Computed values

* ordered Sn0.5Ge0.5S0.5Se1.5 in P2_1/m, nanosheet, 1 layer: r2SCAN+D3(BJ) ionization energy 6.17 eV
* MnFe5Co6 in Immm: PBEsol D(E) averaged from about 0.4 eV below to about 0.4 eV above EF 0.738 states/eV per atom, degree of spin polarisation around EF -46.20 %, largest atomic spin magnetic moment 2.996 μ_B
* Sc3ZrSn2 in P-4m2: HSE12 (remark: doubtful: the average over energy may be far from the value at the Fermi level itself, and can even change the other way) D(E) averaged from about 0.4 eV below to about 0.4 eV above EF 0.484 states/eV per atom
* BaPbZr2O6 in Cm, neutral missing oxygen atom (site 3 of 4), 30-atom cell: r²SCAN calculated maximum bandgap in the neighbourhood of the Fermi energy 1.871 eV, calculated energy separation between the highest filled and lowest empty states 1.774 eV
* MgMnIn4S8 in R3m, sulfur-site antimony (next to 3 In and 1 Mg), 1 in 16: HSE06 (remark: not the ground state; doubtful: the moment doesn't fit the electron count, so bands are partly filled on this k-mesh) calculated energy separation between the highest filled and lowest empty states 0.000 eV, net spin magnetization integrated over the cell 10 μ_B, largest atomic spin magnetic moment 4.512 μ_B
* (100) LaRuNAs surface in P4/nmm, 6.1 Å film: HSEsol D(E) averaged from about 0.2 eV below to about 0.2 eV above EF 0.311 states/eV per atom
* ordered YSc2.5In0.5N4 in R3m: r²SCAN unit cell dimension a 3.273 Å, lattice constant c 63.83 Å
* (110) MgBeSe2 surface in I-42d, 4.0 Å film: MS1 (remark: doubtful: it includes the strain energy of another functional's geometry) specific surface energy 0.38 J m⁻²
* (010) In2TeMoO8 surface in Cmmm, 10.4 Å film: r2SCAN+D3(BJ)-ATM ionization energy 5.44 eV
* stannite CZTS, zinc-site cadmium, 1 in 4: PET-MAD-S 1.6 (machine-learned potential) ΔE_sub 0.47 eV
* Pb7S3Se3Te in Cm, neutral missing selenium atom (site 2 of 3), 42-atom cell, from the pure elements: MACE-MPA-0 (machine-learned potential) formation energy 1.85 eV
* Zr3Co2PdAl3 in P31m, neutral palladium-on-aluminum antisite defect, 27-atom cell: HSE06 D(E) averaged from about 0.4 eV below to about 0.4 eV above EF 0.468 states/eV per atom
* Cs2ZnF5 in P4/mmm: LDA (remark: doubtful: the average over energy may be far from the value at the Fermi level itself, and can even change the other way) D(E) averaged from about 0.4 eV below to about 0.4 eV above EF 0.878 states/eV per atom
* Sr3V2O8 in R-3m, In substituting for Sr (10-fold site), 16.7% In: r²SCAN (remark: doubtful: the moment doesn't fit the electron count, so bands are partly filled on this k-mesh) net spin magnetization integrated over the cell 0.875 μ_B, largest atomic spin magnetic moment 0.238 μ_B
* (010) CoPt6Ni5 surface in Cmmm, 5.7 Å film: PBEsol work function Φ 5.39 eV
* Sr2PtI, (010)-oriented slab, about 9 Å thick (on the ordered crystal's own axes): SOGGA D(E) averaged from about 0.2 eV below to about 0.2 eV above EF 0.456 states/eV per atom
* B5As3Sb2 in C2: PET-MAD-S 1.6 (machine-learned potential) cell volume per atom 15.3 Å^3/atom
* SrN6 in Fddd, neutral missing nitrogen atom (3-fold site), 56-atom cell: PBEsol (remark: doubtful) calculated maximum bandgap in the neighbourhood of the Fermi energy 3.456 eV, calculated energy separation between the highest filled and lowest empty states 0.129 eV
* YIr2Si2 in P4/nmm, silicon-site zinc (5-fold site), 25% Zn: r²SCAN D(E) averaged from about 0.4 eV below to about 0.4 eV above EF 0.495 states/eV per atom
* Bi4Ge3O12 in I-43d, Ag substituting for Ge, 1 in 6: r²SCAN net spin magnetization integrated over the cell 1 μ_B, largest atomic spin magnetic moment 0.086 μ_B
* TlSe-type In0.5Ga0.5Se in I4/mcm: PBEsol E_f -0.47 eV/atom
* ordered Cd0.4Zn0.6S0.4Se0.6 in Cm, neutral missing zinc atom (next to 3 S and 1 Se), 30-atom cell, from the pure elements: PBEsol formation energy 3.58 eV
* TiAu4 in C2/m, Ni substituting for Au, 1 in 24: r²SCAN D(E) averaged from about 0.4 eV below to about 0.4 eV above EF 0.526 states/eV per atom
* (010) Cs2SrZn2S4 surface in C2/m, 8.1 Å film: HSE06 electron affinity (EA) 2.17 eV
* TiMoSe3Te in P3m1: r2SCAN+rVV10 D(E) averaged from about 0.4 eV below to about 0.4 eV above EF 0.353 states/eV per atom
* FeCu2Al4 in Fmmm: vdW-DF-cx D(E) averaged from about 0.4 eV below to about 0.4 eV above EF 0.479 states/eV per atom
* (100) SrMnGe surface in P4/nmm, 9.9 Å film: r²SCAN D(E) averaged from about 0.2 eV below to about 0.2 eV above EF 0.555 states/eV per atom, degree of spin polarisation around EF -7.06 %, largest atomic spin magnetic moment 3.134 μ_B
* VP2O7 in P1, neutral O vacancy (site 1 of 4), 40-atom cell: RS-DDH calculated maximum bandgap in the neighbourhood of the Fermi energy 5.136 eV, calculated energy separation between the highest filled and lowest empty states 5.136 eV, net spin magnetization integrated over the cell 6 μ_B, largest atomic spin magnetic moment 1.551 μ_B
* Cu2C3S3 in P-1, Mg substituting for S (site 1 of 3), 1 in 12: N12 D(E) averaged from about 0.4 eV below to about 0.4 eV above EF 0.178 states/eV per atom
* MgAl2Se3S in Cm: TM me* 0.31 m0
* Sn6SiGe3 in Imm2: optB86b-vdW calculated VBM–CBM gap 0.00 eV
* Ga6NAs4Sb in Cm, neutral hydrogen in an interstitial position, 36-atom cell, from the pure elements: PBEsol formation energy -0.35 eV